| crystal | space group | method | density of states within about 0.4 eV of the Fermi level [states/eV per atom] |
|---|---|---|---|
| cubic PtZn3 | No. 221 | HSE12s | 0.230 |